Crystal & Space group & measured & Method & Result \\
\hline
ScIr2Ga & Fm-3m & - & r2SCAN & unscreened Drude plasma energy 2.24 eV; lowest plasmon frequency 15.14 eV; solar absorptivity of the opaque material 46 %; visible light transmission (VLT) through a 10 nm film 19 %; mean imaginary part of the interband dielectric function from 800 to 2500 nm 32 \\
tetragonal AsLa₄Sn₂ & I4̄2d & - & r2SCAN & formation energy -1.11 eV/atom \\
Pd4BiAs & P21/m & - & r2SCAN & N_4d(EF) of Pd in states/(eV·Pd atom) 0.32; N_6s(EF) of Bi in states/(eV·Bi atom) 0.12; N_6p(EF) of Bi in states/(eV·Bi atom) 0.39; N_4s(EF) of As in states/(eV·As atom) 0.081; N_4p(EF) of As in states/(eV·As atom) 0.52 \\
Ba3Fe2Ta6O21 & C2/c & - & r2SCAN+U & formation energy -3.10 eV/atom \\
monoclinic AsHg₃S₃Sb & P2₁/c & - & r2SCAN+rVV10 & closest Hg–S contact distance 2.41 Å; closest Sb–S contact distance 2.46 Å; closest Hg–As contact distance 2.49 Å \\
tetragonal O₁₀Si₄SnZn & P4/ncc & - & r2SCAN & electron density-of-states effective mass 12 m₀; NC (300 K) 1.1e+21 per cm³; energy separation to the next conduction band 0.00 eV; mh* 3.9 m₀; mh* (DOS) 3.5 m₀; valence band effective density of states Nv at room temperature 1.6e+20 per cm³ \\
tetragonal AtH₈N₄P & P4/nbm & - & r2SCAN + spin-orbit coupling & valence-band spin splitting Δv 0.00 meV; valence-band spin-splitting strength αv 0.00 eV Å; spin-splitting energy ΔE (CB) 0.00 meV; conduction-band spin-splitting coefficient α 0.00 eV Å \\
Pb9O4Br10 & P4/n & - & r2SCAN+rVV10 & in-plane (ab) electron effective mass 1.2 m₀; me*[001] 0.89 m₀ \\
trigonal ordered Cd₀.₅Zn₀.₅Te & P3m1 & - & r2SCAN+rVV10 shifted to the HSE06 gap & n∞ 2.69; clamped-ion dielectric permittivity ε(∞) 7.23; 589 nm refractive index 2.98; long-wavelength Δn 0.044; birefringence value (Δn) at λ = 589 nm 0.137; threshold energy for direct absorption of 1 per micrometer 1.79 eV \\
orthorhombic Ca₃GeSe₄ & Pmm2 & - & r2SCAN+rVV10 & germanium 4s occupation number per atom 1.9; VBM-referenced center of mass of the occupied Ge 4s partial DOS -6.66 eV; germanium 4p occupation number per atom 1.9; selenium 4p occupation number per atom 5.2; VBM-referenced center of mass of the occupied Se 4p partial DOS -2.27 eV \\
monoclinic CoO₆PdY₂ & P2₁/c & - & r2SCAN+U & magnetization M 0.00 μB/atom \\
CdSiP2 & I-42d & density 3.97 g/cm³ (chalcopyrite, pycnometric), bulk modulus 97 GPa (chalcopyrite) & r2SCAN & elastic shear modulus 42.5 GPa; Young's modulus of elasticity 109 GPa; Poisson's ratio 0.28; mass density 3.96 g/cm^3; bulk modulus B 83.0 GPa; universal anisotropy 0.72 \\